Computed values

Compound  Space group  Case  Functional  Remark  ²⁹Si a_iso [MHz]  Axial component b of the ²⁹Si hyperfine tensor (A∥ = a + 2b) [MHz]
diamond cubic Si  Fd-3m  N on Si's site next to a vacancy of Si, charge 0, spin 1/2, about Cs symmetry, nucleus: Si with 4 Si at 2.34 to 2.38 Å, 5.9 Å from the atom with the most spin, mean of 2 alike  r2SCAN on HSE06 geometries  the isotropic part lacks core polarization  -22.4  -3.70
4H-SiC  -  F_i-V_Si associate, 4H polytype, charge -1, spin 1, on the hexagonal site of Si, about Cs symmetry, nucleus: Si with 4 C at 1.82 to 1.90 Å, 1.82 Å from the atom with the most spin  HSE  the isotropic part lacks core polarization  11.7  0.29
β-Si3N4  P63/m  interstitial O, charge +1, spin 1/2, about C1 symmetry, nucleus: Si with 4 N at 1.69 to 1.80 Å, 1.8 Å from the atom with the most spin, the lower in isotropic coupling's size of 2 such  r2SCAN on HSE06 geometries  the isotropic part lacks core polarization  16.2  -0.67
low quartz (SiO2)  -  C_Si-Al_Si associate, charge +1, spin 1, about C1 symmetry, nucleus: Si with 4 O at 1.60 to 1.66 Å, 1.66 Å from the atom with the most spin  HSE  the isotropic part lacks core polarization  18.7  -0.40
zircon-type HfSiO4  -  V_O-N_O associate, charge 0, spin 1/2, about Cs symmetry, nucleus: Si with 1 N at 1.63 Å and 2 O at 1.64 Å, with the most spin  r2SCAN on HSE06 geometries  this charge is never the stable one; the isotropic part lacks core polarization  -314  -36.3